Simulation summary

Ar bound to the Al vacancy in Al3Ru2 (space group I4/mmm, tetragonal) (most stable inequivalent Al site, Ar with 5 Ru + 9 Al neighbours, including the vacancy formation energy, gaseous Ar reference, Al removed to elemental Al) was studied in r2SCAN+rVV10 on rescaled r2SCAN geometries (remark: not checked against measurements), where its solution energy (without zero-point energy) equals 8.82 eV and its solution energy (with zero-point energy from r2SCAN) equals 8.85 eV. Ru(EtCp)2 adsorbed on fluorinated monoclinic HfO2(001), with 7.6 bridging F per nm² (0.95 intact molecules per nm²) was studied in rev-vdW-DF2//r2SCAN+rVV10 (remark: not checked against measurements; one of several forms of this termination; the surface is metastable, as it has a lower form), where its adsorption energy (negative if bound) equals -0.80 eV. Within r2SCAN on HSE06 geometries, an In_Ga-v_Ga pair in beta-Ga2O3 (charge -2, spin 1/2, on the Ga site with 4 O at a mean 1.84 Å and the Ga site with 6 O at a mean 2.00 Å, about Cs symmetry, nucleus: O with 4 Ga at 1.87 to 2.10 Å, 2.72 Å from the atom with the most spin, mean of 2 alike) (remark: in a test radical the isotropic part was over 25% off the all-electron value) is found to have an isotropic ¹⁷O hyperfine coupling a of -5.28 MHz and an axial ¹⁷O hyperfine coupling b (A∥ = a + 2b) of -6.28 MHz. A B_Be-F_O pair in wurtzite BeO (space group P6_3mc, hexagonal) (defect charge of 0) was studied in r2SCAN, where its Bader charge of O (one atom 1.5 Å from the defect's centre) equals -1.67 e, its Bader charge of O (one atom 1.8 Å from the defect's centre) equals -1.69 e, its Bader charge of O (one atom 1.9 Å from the defect's centre) equals -1.69 e, its Bader charge of Be (one atom 2.3 Å from the defect's centre) equals 1.73 e, its Bader charge of Be (mean over 2 atoms 2.4 Å from the defect's centre) equals 1.73 e and its Bader charge of Be (mean over 4 atoms 3.1 Å from the defect's centre) equals 1.71 e. Within PBEsol, the band of the skeletal bend at N bonded to two C and Hf (mixed with the skeletal bend at Hf bonded to two N and two O; one mode per cell) at the reacting site before the step (O)2Hf(NEtMe)2* + H2O → (O)2Hf(NEtMe)(OH)* + HNEtMe (earlier: Hf(NEtMe)4 binds at O-H and loses NEtMe as HNEtMe, then the grafted group loses NEtMe as HNEtMe to another O-H) on a-SiO2 terminated by OH at an areal density of 4.1 nm⁻² (1.5 nm² surface cell) (remark: such values missed their lab check in r2SCAN+rVV10; one small patch, and a learned potential made the glass) is found to have a harmonic wavenumber of 399 cm-1. The 9 O atoms (those within 4 Å of the defect) at an O vacancy (charge +2; the missing O was bonded to 4 In; nearest metals In at 2.3 Å, In at 2.5 Å, In at 2.6 Å, Zn at 3.2 Å and In at 3.4 Å) in amorphous InGaZnO_x (In/Ga/Zn molar ratio 4/2/3) was studied in r2SCAN (remark: not checked against measurements; a learned potential made the glass; without the cell's charged background, about 0.2 eV higher per unit of positive charge), where its mean initial-state O 1s binding-energy shift (relative to the same atoms without the defect) equals 0.14 eV. Within LC-ωPBE-D3(BJ)/SMD//B3LYP-D4 with no outer waters, the aqueous conversion of [Y(NH2O)(H2O)6]²⁺ (distorted dodecahedral, singlet, ligand bound by 1 O on N and 1 amine N) to [Y(NH2OH)(OH)(H2O)5]²⁺ (capped octahedral, singlet, ligand bound by 1 O on N, protonated at amine N) (balanced by liquid water; ligand, in any protonation state: hydroxylamine) (remark: not checked against measurements) is found to have a standard Gibbs energy change at 25 °C of 3.1 kJ/mol. Within optB86b-vdW on r2SCAN geometries, Ni_i in Nb4N3 (space group I4/mmm, tetragonal) (remark: not checked against measurements) is found to have a solution energy (against bulk Ni) of 1.85 eV. Rh3Li (space group Imm2, orthorhombic) was studied in r2SCAN + spin-orbit coupling (remark: not checked against measurements), where its ballistic conductance per area (across the (001) plane) equals 1.01 ×10¹⁵ S/m², its ballistic conductance per area (across the (100) plane) equals 1.38 ×10¹⁵ S/m², its ballistic conductance per area (across the (010) plane) equals 0.768 ×10¹⁵ S/m², its ballistic conductance per area (across the (110) plane) equals 1.36 ×10¹⁵ S/m², its ballistic conductance per area (across the (101) plane) equals 1.30 ×10¹⁵ S/m² and its ballistic conductance per area (across the (011) plane) equals 0.997 ×10¹⁵ S/m². Within r2SCAN+rVV10, a single Co atom adsorbed on Au(111) at a biaxial strain of −1.5% is found to have a distance to the nearest Au atom (at the easiest hop's saddle) of 2.46 Å, a height above the clean surface's outermost atom (at the easiest hop's saddle) of 1.78 Å, a Bader charge (at the easiest hop's saddle) of 0.51 e and a magnitude of its Hirshfeld spin moment (at the easiest hop's saddle) of 2.20 μB. Within transition-state theory on CCSD(T)//PBE0-D3(BJ), the gas-phase reaction Rh(Me-amd)(C2H4)2 + NH3 → Rh(NH2)(C2H4)2 + HMe-amd (Me-amd: N,N'-dimethylacetamidinato) (remark: not checked against measurements; the saddle lies below the separated products; the barrier from the reactants' complex may be much higher) is found to have a log10 of the rate per molecule in s⁻¹ under 100 Pa of the co-reactant (400 °C) of -1.9. the gas-phase dissociative electron attachment e⁻ + SeMe(NEt2) → Se(NEt2) + CH3⁻ was studied in B2GP-PLYP-D3(BJ)//ωB97X-D3(BJ) (remark: not checked against measurements), where its thermochemical threshold energy at 0 K equals 2.14 eV. Co_Ge in diamond-cubic Ge (space group Fd-3m, cubic) (at the measured lattice, charge -1, spin 1, about C3v symmetry, nucleus: Ge with 4 Ge at 2.45 to 2.46 Å, 6.14 Å from the atom with the most spin, mean of 3 alike) was studied in DD-PBE0 on HSE06 geometries (remark: a mean over unlike nuclei or directions; sensitive to the k-mesh), where its net spin on the atom (in its Voronoi cell) equals 0.004 electrons. W(CO)6 on free-standing monolayer MoS2 with 1/16 of the top-layer S atoms removed (coverage 0.72 per nm², reacted: split into WC5O5 (unbound) and CO (on Mo), 1 W-C bond opened and 1 W-O bond formed) was studied in rev-vdW-DF2//r2SCAN+rVV10 (remark: not checked against measurements; other products may be lower), where its reactive adsorption energy from the gas (negative if exothermic) equals -0.72 eV. Within r2SCAN molecular dynamics, the recoil ejection of AlF from the surface of fluorinated α-Al2O3(0001), with 15.3 bridging F per nm², then modified (O replaced by 2 F: 0.7 per nm²) (kick along the outward normal to the group AlF as a whole, which has 3 Al-F bonds to the surface and whose Al lies 1.63 Å below the highest atom, 1.37 nm² cell at 0 K) (remark: not checked against measurements; the threshold for a recoil of one of its atoms alone could be quite different) is found to have a threshold recoil energy (at which the Al leaves as AlF2) of 17.5 eV. Within PBE0-D3(BJ)/SMD//B3LYP-D4, Si(OSiH3)2F–OSiH3 + H3O⁺(aq) (Si–O acid hydrolysis, SiO2 cluster model) (extra explicit waters: 3, etchant: 1 M, mechanism: associative) (remark: this method missed its lab check; the change with temperature is unreliable; probably too high, as the hydronium must stay beside the bond) is found to have a log10 of the Eyring rate per bond in s⁻¹ (80 °C, 1 mol/L of etchant) of -2.3 and a log10 of the Eyring rate per bond in s⁻¹ (160 °C, 1 mol/L of etchant) of -1.5.